1. BeCO<sub>3</sub> (P3<sub>1</sub>21), gap: HSE06, wavelength: 589, thickness: 500: r2SCAN with independent particles and HSE06's gap, at 589 nm refractive index at 589 nm, if that lies below the direct gap 1.65, birefringence at 589 nm, if that lies below the direct gap 0.000
2. Fe<sub>3</sub>VO<sub>6</sub> (R3), gap: HSE06, wavelength: 589, thickness: 500: r2SCAN+U with independent particles and HSE06's gap, at 589 nm refractive index at 589 nm, if that lies below the direct gap 2.97, birefringence at 589 nm, if that lies below the direct gap 0.106
3. Sc(SO<sub>4</sub>)Br (C2/c), gap: HSE06, wavelength: 589, thickness: 500: r2SCAN+rVV10 with independent particles and HSE06's gap, at 589 nm refractive index at 589 nm, if that lies below the direct gap 1.82, birefringence at 589 nm, if that lies below the direct gap 0.186
4. BaCdS<sub>2</sub> (Pnma), gap: G0W0, wavelength: 589, thickness: 500: r2SCAN+rVV10 with independent particles and G0W0's gap, at 589 nm refractive index at 589 nm, if that lies below the direct gap 2.39, birefringence at 589 nm, if that lies below the direct gap 0.018
5. Bi<sub>2</sub>Si<sub>2</sub>O<sub>7</sub> (P-1), gap: HSE06, wavelength: 589, thickness: 500: r2SCAN with independent particles and HSE06's gap, at 589 nm refractive index at 589 nm, if that lies below the direct gap 2.00, birefringence at 589 nm, if that lies below the direct gap 0.051
6. SrCuSF (P4/nmm), gap: HSE06, wavelength: 589, thickness: 500: r2SCAN+rVV10 with independent particles and HSE06's gap, at 589 nm refractive index at 589 nm, if that lies below the direct gap 2.31, birefringence at 589 nm, if that lies below the direct gap 0.155
7. Rb3InV2O8 (P-3m1), gap: HSE06, wavelength: 589, thickness: 500: r2SCAN with independent particles and HSE06's gap, at 589 nm refractive index at 589 nm, if that lies below the direct gap 1.88, birefringence at 589 nm, if that lies below the direct gap 0.052
8. LuYTaVO<sub>8</sub> (I-4), gap: HSE06, wavelength: 589, thickness: 500: r2SCAN with independent particles and HSE06's gap, at 589 nm refractive index at 589 nm, if that lies below the direct gap 2.16, birefringence at 589 nm, if that lies below the direct gap 0.093